Simulation summary

formula, symmetry, system, theory, remark, result
gaseous GaCl2(NH3)⁺, -, "singlet, cation of: amminedichlorogallium", ωB97X-D3(BJ), -, gallium–chlorine distance (centre to ligand) 2.066 Å; Ga-N internuclear distance 2.013 Å; angle between two Ga–Cl bonds 140 °; θ(Cl–Ga–N) 110 °
θ-TaN, P-6m2, r2SCAN structure, r²SCAN + Boltzmann transport with a constant mean free path, "this method missed its lab check; its Fermi surface is small, so slight doping could change this greatly", "295 K ordinary Hall coeff. (low field, B along a, − for electrons, + for holes) 130 ×10⁻¹⁰ m³/C; ordinary part of the weak-field Hall coefficient at 295 K for H//c (R_H < 0 if electron-like) 110 ×10⁻¹⁰ m³/C; directionally averaged low-field Hall coefficient R_0 at T = 295 K 123 ×10⁻¹⁰ m³/C"
hydroxylated α-Al2O3(0001) (15.3 bridging OH/nm²), -, "band of the bend of OH bonded to two Al and Mo (2 modes per cell) at the reacting site after the step O-H* + O-MoF5* → (O)2MoF4* + HF (earlier: MoF6 binds at O-H and loses F as HF), supercell cross-section 1.4 nm²", rev-vdW-DF2, "not checked against measurements; the product may have lower forms; less sure, as it couples to atoms that were held", "integrated IR absorption intensity per cell, polarised along the surface normal 5.7 km/mol"
beta-SiC, -, "Ta_{C}, defect charge +1, Ta in a relaxed off-site position, scattering by free carriers excluded, 1e20 defects per cm³", r²SCAN + T-matrix and Boltzmann transport, this method missed its lab check on dopants that give free carriers; the defect's scattering is probably a little low; may not be converged in the phonon mesh, lattice thermal conductivity κ_L at 200 K 157 W m-1 K-1; lattice thermal conductivity κ_L at 400 K 112 W m-1 K-1; lattice thermal conductivity κ_L at 600 K 88.6 W m-1 K-1
"SiOCH model surface of methylated a-SiO2 (2.8 Si-CH3/nm², 1.4 OH/nm²)", -, "RuO4 adsorbed, simulation cell cross-section 1.45 nm²", rev-vdW-DF2//r²SCAN+rVV10, "not checked against measurements; a lower, reacted state exists; one patch of a glass that a learned potential made; the slab may have a lower form", "adsorption energy of the intact molecule, negative when bound -0.48 eV"
"H-transfer step from adsorbed CHCHCHCCH to the Cu(111) surface, CHCHCHCCH* → CHCCHCHC* + H*", -, -, r²SCAN+rVV10//rev-vdW-DF2, the same calculation in rev-vdW-DF2 missed its lab check, activation energy from the adsorbed reactant 1.09 eV
clean Al0.5Ga0.5N(10-10), -, "reaction NH3(g) → NH2* + H* (dissociative adsorption; NH2 goes to the Ga atom and H to the N atom) at two bonded surface atoms (bare Ga and bare N), 1.27 nm² cell", transition-state theory on RPBE//r²SCAN+rVV10, r2SCAN+rVV10 missed its lab check on barriers; one random arrangement of the alloy; the adsorbed state is at another site, "base-10 logarithm of the rate constant (s⁻¹) at 700 °C, with the adsorbed state as the initial state 8.1; base-10 logarithm of the rate constant (s⁻¹) at 900 °C, with the adsorbed state as the initial state 9.0; base-10 logarithm of the rate constant (s⁻¹) at 1100 °C, with the adsorbed state as the initial state 9.6"
gaseous MoCl5(NMe3), -, name: pentachloro(trimethylamine)molybdenum, binary-encounter-Bethe (BEB) theory on Hartree-Fock orbitals with an ωB97M-V threshold, not checked against measurements; its ionization threshold is unsure; Hartree-Fock's electronic state may differ from DFT's, "σ_ion (total, electron impact, 70 eV) 29.5 Å²; σ_ion (total, electron impact, 100 eV) 28.7 Å²; σ_ion (total, electron impact, 200 eV) 22.6 Å²; σ_ion (total, electron impact, 500 eV) 13.2 Å²; σ_ion (total, electron impact, 1000 eV) 7.96 Å²"